DFT results

Formula & System & Theory & Remark & Result \\
\hline
amorphous Si$_{3}$N$_{4}$ with surface densities of 4.3 NH$_{2}$ and 4.3 NH per nm² & reaction N-H* + Mo(MeCp)(CO)2(NO) → N-Mo(CO)2(NO)* + MeCpH (Mo(MeCp)(CO)2(NO) = dicarbonyl(methylcyclopentadienyl)(nitrosyl)molybdenum) at a full inhibitor layer of acetic acid (bound by AcOH + NH2* → C2H3O2* + NH3; 4.3 per nm²), supercell area 1.16 nm², p$_{gas}$ = 10 Pa & transition-state theory on optB88-vdW//r2SCAN+rVV10 & not checked against measurements; its edge-sharing tetrahedra may be unusually reactive; one patch of a glass that a learned potential made; the slab has a lower form; with estimated vibrations & log10 of the rate constant of the reaction from the adsorbed state in s⁻¹ (250 °C) -13.3 \\
amorphous HfO$_{2}$ with 6.7 OH/nm² & reaction HfCl4 → HfCl3* + Cl* at a full inhibitor layer of bis(dimethylamino)dimethylsilane (bound by SiMe2(NMe2)2 + H* → SiC4H12N* + C2H7N; 1.7 per nm²), less one molecule per cell,, supercell area 1.19 nm², p$_{gas}$ = 10 Pa & transition-state theory on HSE06-D3(BJ)//r2SCAN+rVV10 & not checked against measurements; one patch of a glass that a learned potential made; with estimated vibrations & log10 of the rate constant of the reaction from the adsorbed state in s⁻¹ (250 °C) 7.9 \\
amorphous Al$_{2}$O$_{3}$ with 7.2 OH/nm² & reaction Si(nPr)Cl3 → SiC3H7Cl2* + Cl* (Si(nPr)Cl3 = trichloro(propyl)silane), supercell area 1.11 nm², p$_{gas}$ = 10 Pa & transition-state theory on HSE06-D3(BJ)//r2SCAN+rVV10 & r2SCAN+rVV10 missed its lab check on sticking probabilities; includes a surface proton's move; one patch of a glass that a learned potential made; the slab has a lower form; with estimated vibrations & log10 of the rate constant of the reaction from the adsorbed state in s⁻¹ (250 °C) 7.5 \\
amorphous SiO$_{2}$ with 4.1 Si-CH$_{3}$ groups/nm² & reaction Ru(tmm)(CO)3 → RuC7H6O3(CH3)* (in which the surface's Si-C bond parts, with what it took from the surface in brackets; Ru(tmm)(CO)3 = tricarbonyl(trimethylenemethane)ruthenium), supercell area 1.45 nm², p$_{gas}$ = 10 Pa & transition-state theory on rev-vdW-DF2//r2SCAN+rVV10 & this method missed its lab check on sticking probabilities; may include the release of crowding strain; one patch of a glass that a learned potential made; the saddle may be that of another motion; the slab may have a lower form; with estimated vibrations & log10 of the rate constant of the reaction from the adsorbed state in s⁻¹ (250 °C) -17.6 \\
clean Mo(110) & reaction HfCp(OMe)3 → Hf(OMe)3* + C5H5* (HfCp(OMe)3 = (cyclopentadienyl)trimethoxohafnium), supercell area 1.12 nm², p$_{gas}$ = 10 Pa & transition-state theory on rev-vdW-DF2//r2SCAN+rVV10 & this method missed its lab check on sticking probabilities; from a constrained structure, not a true saddle; with estimated vibrations & log10 of the rate constant of the reaction from the adsorbed state in s⁻¹ (250 °C) 4.8 \\
amorphous TiO$_{2}$ with 4.1 OH/nm² & reaction O-H* + Ti(NMe2)4 → O-Ti(NMe2)3* + HNMe2 (Ti(NMe2)4 = tetrakis(dimethylamido)titanium) at a full inhibitor layer of (dimethylamino)trimethylsilane (bound by SiMe3(NMe2) + H* → SiC3H9* + C2H7N; 3.4 per nm²), less one molecule per cell,, supercell area 1.46 nm², p$_{gas}$ = 10 Pa & transition-state theory on rev-vdW-DF2//r2SCAN+rVV10 & not checked against measurements; one patch of a glass that a learned potential made; with estimated vibrations & log10 of the rate constant of the reaction from the adsorbed state in s⁻¹ (250 °C) 11.5; log10 of the reverse rate constant in s⁻¹ (250 °C) 10.4; log10 of the reaction probability per collision (250 °C) -1.5 \\
bare TiN(100) & reaction Ru(EtCp)(dmpd) → Ru(EtCp)* + dmpd* (Ru(EtCp)(dmpd) = (2,4-dimethylpentadienyl)(ethylcyclopentadienyl)ruthenium) at a full inhibitor layer of pyridine (bound by pyridine → C5H4N* + ½ H2; 4.5 per nm²), less one molecule per cell,, 1.78 nm² cell, gas at 10 Pa & transition-state theory on optB88-vdW//r2SCAN+rVV10 & not checked against measurements; a structure isn't fully relaxed; from a constrained structure, not a true saddle; its electronic state is in doubt; with estimated vibrations & log10 of the rate constant of the reaction from the adsorbed state in s⁻¹ (250 °C) -55.1 \\
clean Cu(111) & reaction Hf(NMe2)4 → Hf(NMe2)3* + NMe2* (Hf(NMe2)4 = tetrakis(dimethylamido)hafnium) at a full inhibitor layer of butanethiol (bound by BuSH → C4H9S* + ½ H2; 6.1 per nm²), less one molecule per cell,, supercell area 1.48 nm², p$_{gas}$ = 10 Pa & transition-state theory on optB88-vdW//r2SCAN+rVV10 & not checked against measurements; a surface atom is drawn up, over an unknown barrier; from a constrained structure, not a true saddle; its electronic state is in doubt; with estimated vibrations & log10 of the rate constant of the reaction from the adsorbed state in s⁻¹ (250 °C) -28.3 \\